Q: What does MACE-MPA-0 (machine-learned potential) give for Pb4SSe3 [C2/m]?
A: The shear modulus (VRH average) is 22.06 GPa, the E_VRH is 56.85 GPa, the Hill-averaged Poisson ratio is 0.288, the longitudinal sound velocity v_l (polycrystalline) is 3.098 km s⁻¹, the polycrystalline transverse sound velocity is 1.689 km s⁻¹ and the Debye temperature from elastic constants is 181.6 K.

Task: estimate the MEAM (force field) result for tetragonal Mn-Fe-Co compound MnFe6Co [P4/mmm].
Answer: bulk elastic modulus 179 GPa

Task: estimate the HSE result for trigonal Mg2SiS4 [P-3m1] (-1% uniaxial strain along [11-20]).
Answer: lattice parameter a 7.370 Å, cell length c 5.945 Å, density 2.452 g/cm3, mean nearest-neighbour distance 2.257 Å, distance from magnesium to the closest atom in its first coordination shell 2.550 Å and longest Mg bond length in the first coordination shell 2.720 Å

Q: What does MACE-MPA-0 (machine-learned potential) give for monoclinic Ga2Al3O8 (gallium aluminum oxide) [C2/m] (-0.5% uniaxial strain along [100])?
A: The average volume per atom is 10.1 Å^3/atom.

Q: What does HSE06+D3 give for CSe2 [P42/mnm] (remark: doubtful)?
A: The harmonic average of the effective mass of holes over crystal directions is 0.870 m₀.

Task: estimate the rev-vdW-DF2 result for β-tin selenide [Cmcm].
Answer: shear modulus (VRH average) 19.18 GPa, E_VRH 48.84 GPa and Hill-averaged Poisson ratio 0.274
Experimentally, SnSe (Pnma) has a shear modulus of 9.7 GPa (ultrasonic pulse echo) and a Young's modulus of 26.4 GPa (ultrasonic pulse echo). Experimentally, SnSe (α, Pnma) has a Poisson's ratio of 0.22.

Task: estimate the PET-OMat-S (machine-learned potential) result for cubic Mn-Ni compound MnNi7 [Im-3m].
Answer: E_f 0.03 eV/atom

Q: What does r²SCAN give for a 2D slab of arsenic triselenide (As2Se3) (+2.4% biaxial strain in its plane)?
A: The calculated minimum direct energy gap is 0.913 eV.